Simulation summary

Crystal & System & Functional & Remark & Se 3d core-level binding energy shift from the defect-free crystal [eV] & Initial-state term of ΔE$_{B}$(Se 3d) (defective minus perfect crystal) [eV] & Final-state contribution to the Se 3d core-level shift relative to the perfect crystal [eV] \\
\hline
zinc-blende SeZn & vacancy-H pair ($\mathrm{V_{Se}}$–$\mathrm{H_{i}}$), charge -1, atom: Se with 4 Zn at 2.43 to 2.86 Å, 3.7 Å from the defect & r2SCAN ΔSCF & such values missed their lab check, which had only other elements & -0.53 & -0.46 & -0.07 \\